Computed values

Crystal	Theory	Remark	Vt shift [V]	Increase in total thickness (Δd) [angstrom]	Energy per cation relative to the crystalline oxide [eV]
a-SiO₂/largely crystalline HfO₂ with a layer of (Ge,Rb)Ox, Ge:Rb = 50:50, at 3.6×10¹⁴ cations/cm²	r2SCAN	a learned potential made the glass; this method failed its lab check	-0.811	1.475	-1.129
a-SiO₂/largely crystalline HfO₂ with a mixed SnO_x–ScO_x layer (75% Sn, 25% Sc)	r2SCAN	a learned potential made the glass	-0.063	2.643	0.592
a-SiO₂/largely crystalline HfO₂ with a mixed NaO_x–SnO_x layer (75% Na, 25% Sn)	r2SCAN	a learned potential made the glass	-1.238	1.842	-0.881
a-SiO₂/largely crystalline HfO₂ with a mixed GeO_x–AlO_x layer (75% Ge, 25% Al)	r2SCAN	a learned potential made the glass	0.017	2.520	0.375
a-SiO₂/largely crystalline HfO₂ with a mixed GaO_x–NbO_x layer (50% Ga, 50% Nb)	r2SCAN	a learned potential made the glass	-0.053	2.757	0.173
a-SiO₂/largely crystalline HfO₂ with a mixed BO_x–SnO_x layer (75% B, 25% Sn)	r2SCAN	a learned potential made the glass	-0.013	2.352	0.332
a-SiO₂/largely crystalline HfO₂ with a mixed CO_x–YO_x layer (50% C, 50% Y)	r2SCAN	a learned potential made the glass	-0.481	3.159	-0.126
a-SiO₂/largely crystalline HfO₂ with a mixed VO_x–LuO_x layer (75% V, 25% Lu)	r2SCAN	a learned potential made the glass	-0.112	3.362	-0.137
amorphous SiO2/largely crystalline HfO2 with an oxide layer of Bi	r2SCAN	a learned potential made the glass	-0.673	3.149	-0.387
amorphous SiO2/largely crystalline HfO2 with an oxide layer of 75% Yb and 25% Ta	r2SCAN	a learned potential made the glass	0.003	2.681	0.156
a-SiO₂/largely crystalline HfO₂ with a layer of (V,Y)Ox, V:Y = 50:50, at 3.6×10¹⁴ cations/cm²	r2SCAN	a learned potential made the glass; this method failed its lab check	-0.202	1.559	-0.213
amorphous SiO2/largely crystalline HfO2 with an oxide layer of 75% Pb and 25% Cs	r2SCAN	a learned potential made the glass	-1.320	3.280	-0.857
amorphous SiO2/largely crystalline HfO2 with an oxide layer of 75% Mg and 25% Pr	r2SCAN	a learned potential made the glass	-0.412	1.750	-0.110
a-SiO₂/largely crystalline HfO₂ with a mixed TaO_x–MoO_x layer (75% Ta, 25% Mo)	r2SCAN	a learned potential made the glass	-0.332	3.626	0.111
a-SiO₂/largely crystalline HfO₂ with a mixed SmO_x–ZrO_x layer (75% Sm, 25% Zr)	r2SCAN	a learned potential made the glass	-0.406	2.757	-0.102
a-SiO₂/largely crystalline HfO₂ with a mixed BiO_x–CaO_x layer (50% Bi, 50% Ca)	r2SCAN	a learned potential made the glass	-0.897	2.555	-0.522